Formula; Space group; Case; experimental value; Functional; Remark; Result
Sr6Ga5N; R-3c; (10-14) surface; -; RPBE; on (10−14), next to Sr; "activation barrier Ea for dissociating gaseous NH3 on the surface, calculated with the RPBE functional 0.25 eV; ΔE‡(NH3* dissociation, RPBE) 0.76 eV; RPBE transition-state energy for NH3 dissociation 0.246 eV"
CaFeSi; Pm; non-spin-polarized; -; DFT (r2SCAN); -; "ρ_calc 3.71 g/cm³; atomization energy per atom 4.01 eV per atom; density of states at the Fermi energy 0.568 per eV per atom"
Ir3Mg; Imm2; (1 2 1) surface plane; -; DFT (r2SCAN); -; surface energy per unit area 2.29 J/m²
BN; Fmm2; -; -; r2SCAN+D4; -; "lowest optical phonon frequency ω_opt(Γ) 773 1/cm; frequency of the highest optical mode at the Γ point (LO–TO splitting included) 1624 1/cm; out-of-plane static dielectric constant 2.97"
FeAsTe; P21/c; -; density 7.98 g/cm³ (arsenopyrite type, 298 K, X-ray density); DFT (r2SCAN); -; "ρ_calc 7.98 g/cm³; energy above the convex hull of competing phases -4 meV atom⁻¹; atomization energy per atom 3.38 eV per atom"
AlAs3In2; I-4m2; (1 1 6) surface plane; -; r2SCAN+rVV10; -; VBM depth below vacuum 5.30 eV
GaGeLi; P63mc; -; -; DFT (r2SCAN); -; K0 61 GPa
CeAl2Ge2; P-3m1; (10-13) surface; -; r2SCAN+rVV10; -; surface energy per unit area 0.93 J/m²
CdMg2O6Te; R3; -; -; hybrid DFT (HSE06); -; calculated band gap 3.84 eV
AlInS4Zn; I-4; -; -; r2SCAN+rVV10; -; "ρ_calc 3.57 g/cm³; energy above the convex hull of competing phases 22 meV atom⁻¹; atomization energy per atom 3.92 eV per atom"
GdTe6U; Amm2; -; -; r2SCAN+rVV10; -; barrier height for layer gliding 4.03 meV Å⁻²
Sr16Cu7WO28; P1; -; -; r2SCAN+U; the magnetic order is undecided; magnetic moment per atom 0.02 μ_B/atom
BaS3Sn; Pnma; -; BaS3Sn (monoclinic): density 4.14 g/cm³ (experimental); HSE06+D3; -; "calculated Eg^dir 1.97 eV; calculated band gap in the presence of spin-orbit coupling 1.73 eV; ρ_calc 5.00 g/cm³; energy above the convex hull of competing phases -31 meV atom⁻¹"
Ga3Ni4Si; Im-3m; -; -; DFT (r2SCAN); -; V/N 11.6 Å³ per atom
icosahedral boron arsenide (B6As); -; (10-11) surface plane; -; HSE06, as a correction to r2SCAN+rVV10; about 0.5 eV less on a face of like energy; "ionization energy I from DFT-HSE06 7.03 eV; HSE06 electron affinity 3.62 eV"
B3HfTa; Cmcm; (0 1 0) surface plane, slab: large; -; RPBE; -; RPBE adsorption energy of OH -1.942 eV
LaMg9Pd3; C2/m; -; -; DFT (r2SCAN); -; V/N 20.4 Å³ per atom
Cu9Ta16O48; Fmmm; -; -; DFT (r2SCAN); -; V/N 11.7 Å³ per atom
Gd2NBr3; P-1; -; -; DFT (r2SCAN); the magnetic order is undecided; "highest magnetic moment on any atom 6.84 Bohr magnetons; saturation magnetization 0.00 T; min(E_non-FM) − EFM -3 meV per magnetic atom"
Mg7Al22O40; Cm; -; -; DFT (r2SCAN); -; K0 203 GPa
Al2Ba2Mg15; R-3m; -; -; DFT (r2SCAN); -; "modulus of rigidity 29 GPa; modulus of elasticity in tension 68 GPa"
Dy2SbSe; R-3m; -; -; r2SCAN+rVV10; -; "modulus of rigidity 47 GPa; modulus of elasticity in tension 117 GPa"
ISeY; Pmmn; -; -; r2SCAN+rVV10; -; calculated band gap 2.54 eV
cubic barium zirconate; -; -; -; DFT (r2SCAN); -; K0 163 GPa
La2Sn2O7; Fd-3m; (110) surface; -; DFT (r2SCAN); -; surface energy per unit area 1.86 J/m²
Ba8C8F16O24TcZn7; P-6; -; -; DFT (r2SCAN); -; "highest magnetic moment on any atom 3.29 Bohr magnetons; saturation magnetization 0.07 T"
Na2O10UW2; P-1; -; -; hybrid DFT (HSE06); -; calculated Eg^dir 4.13 eV
Co4Ga3Pb; R-3m; -; -; DFT (r2SCAN); -; "ρ_calc 10.07 g/cm³; energy above the convex hull of competing phases 243 meV atom⁻¹; atomization energy per atom 3.68 eV per atom; density of states at the Fermi energy 0.34 per eV per atom"
As4HgIn4Se; R3m; (11-20) surface plane; -; RPBE; relaxed again to a volume 9% larger than its try's; "O adsorption energy (RPBE) 1.11 eV; RPBE adsorption energy of CO -0.06 eV; RPBE adsorption energy of O relative to that of CO 1.17 eV"
Sc7NbMo12O48; P1; -; -; HSEsol; -; calculated band gap 0.68 eV
Mg16PoS8Se15Zn8; P1; -; -; r2SCANh; -; V/N 24.1 Å³ per atom
cubic perovskite barium metasilicate; -; -; -; r2SCAN+rVV10; -; "modulus of rigidity 142 GPa; modulus of elasticity in tension 348 GPa"